Simulation summary

- reaction MoO2Br2(g) + 2/9 (CH3)3CNH2(g) → Mo(s) + 8/9 CO2(g) + 1/9 N2(g) + 2 HBr(g) + 2/9 H2O(g): optB88-vdW//rev-vdW-DF2 (remark: this method missed its lab check, putting depositions too far uphill) ΔE_elec of reaction 2.23 eV, ΔrG at 200 °C, pi = 1 bar for every gas 0.80 eV, ΔrG at 300 °C, pi = 1 bar for every gas 0.55 eV, ΔrG at 400 °C, pi = 1 bar for every gas 0.30 eV
- CF₄ adsorbed on Ru(0001)-(2×2)-O with 0.25 ML O in hcp hollows, 0.99 intact molecules per nm²: r2SCAN+rVV10 (remark: not checked against measurements) adsorption energy E_ads (negative = exothermic) -0.32 eV
- the reaction RhCl* → Rh* + Cl* on Rh(211) precovered with 7.5 O per nm², 1.07 nm² cell: harmonic transition-state theory on optB88-vdW//rev-vdW-DF2 (remark: the same calculation in rev-vdW-DF2 missed its lab check on clean surfaces' barriers; the barrier may be far too high, as the path may not begin at the reactant's lowest pose; the surface itself rearranges; the layer rearranges into a higher form than its reference, and a lower one may exist) log10 of the reverse rate constant in s⁻¹ at 300 °C, per site at unit coverages 10.1
- gaseous Co(SiCl3)(CO)2⁻, doublet, anion of: dicarbonyl(trichlorosilyl)cobalt: ωB97X-D3(BJ) Hirshfeld atomic charge of Co -0.09 e, Hirshfeld charge on the trichlorosilyl ligand -0.59 e, sum of the C and O Hirshfeld charges in each carbonyl ligand -0.16 e, Hirshfeld spin on Co 1.20, Hirshfeld spin population on the trichlorosilyl ligand -0.01, Hirshfeld-integrated spin density on each CO fragment -0.10